Simulation summary

Crystal & Space group & System & Theory & Remark & Result \\
\hline
V2Mo8Ge3Si3 & C2 & neutral Mo vacancy (13-fold site), 32-atom cell & r2SCAN meta-GGA & - & mean outward relaxation of the nearest neighbours around the defect -0.029 Å; largest displacement of a host atom 0.245 Å \\
BaSbBr & Fdd2 & - & DFT (PBEsol) & - & lowest optical-branch frequency at the BZ center (negative for an imaginary mode) 28.79 cm⁻¹ \\
Ba1 Br1 I1 & - & 2D slab & DFT (PBEsol) & - & a 4.976 Å; geometric thickness (center to center of the outermost atoms) 3.294 Å \\
monoclinic Al2 As3 Ga4 P2 Sb1 & Cm, monoclinic & - & PET-MAD-S 1.6 (machine-learned potential) & - & longitudinal wave velocity of the polycrystalline aggregate 5.220 km/s; isotropic aggregate V$_S$ 3.019 km/s; Debye temperature from elastic wave velocities 351.1 K \\
(1 1 0)-oriented orthorhombic Al2 Ta1 Ti1 surface & Pmmm, orthorhombic & t$_{film}$ = 6.9 Å & DFT (PBE) & - & work function 4.53 eV \\
(11$\bar{2}$0)-oriented rhombohedral ordered Mg$_{0.5}$Zn$_{0.5}$O surface & R$\bar{3}$m, rhombohedral & t$_{film}$ = 6.1 Å & DFT (PBE) & - & electron affinity (EA) 4.08 eV \\
(11$\bar{2}$0)-oriented rhombohedral Al1 Ga1 N1 P1 surface & R3m, rhombohedral & t$_{film}$ = 5.3 Å & DFT (PBE) & - & valence band maximum below the vacuum level 5.27 eV \\
triclinic Ag1 Co4 Cu1 Na2 O8 & P$\bar{1}$, triclinic & - & rSCAN & doubtful: it includes the strain energy of another functional's geometry & ΔE$_{mix}$ vs. C2/m NaAgCo$_2$O$_4$ and C2/m NaCuCo$_2$O$_4$ 11.03 meV atom⁻¹ \\
Ti2Mo3 & C2/m & (100) surface, 19.0 Å film & DFT (PBEsol) & - & surface energy σ 2.49 J/m² \\
monoclinic calcium metavanadate & C2/m, monoclinic & - & PET-MAD-S 1.6 (machine-learned potential) & - & V/N 15.4 Å^3/atom \\
(11$\bar{2}$0)-oriented trigonal Hg1 S1 Se1 Zn1 surface & P3m1, trigonal & t$_{film}$ = 8.1 Å & Stillinger-Weber (force field) & - & surface energy σ 0.79 J/m² \\
Mg3Zn2O5 & Immm & (010) surface, 6.4 Å film & rigid-ion Morse (force field) & - & surface energy σ 1.07 J/m² \\
(1 0 0)-oriented orthorhombic ordered W$_{0.5}$Mo$_{0.5}$ surface & Cmmm, orthorhombic & t$_{film}$ = 6.3 Å & vdW-DF-cx & - & electronic density of states near the Fermi level (within about 0.2 eV) 1.242 states/eV per atom \\
(1 1 0)-oriented cubic calcium sulfate surface & F$\bar{4}$3m, cubic & t$_{film}$ = 6.0 Å & DFT (PBEsol) & - & surface energy σ 0.19 J/m² \\
(0 1 0)-oriented orthorhombic germanium diselenide surface & Fdd2, orthorhombic & t$_{film}$ = 9.8 Å & DFT (PBEsol) & - & surface energy σ 0.25 J/m² \\
(1 1 0)-oriented tetragonal Ir1 Ru1 surface & P4/mmm, tetragonal & t$_{film}$ = 11.4 Å & PET-OMat-S (machine-learned potential) & - & surface energy σ 3.11 J/m² \\